Calculated properties

r2SCAN gives magnesium scandium sulfide [#12] a shear modulus of 31 GPa and a Young's modulus E of 82 GPa.
r2SCAN+rVV10 predicts that ordered PbZr₀.₅Ti₀.₅O₃ [#99] has a ΔEf of -2.68 eV atom⁻¹.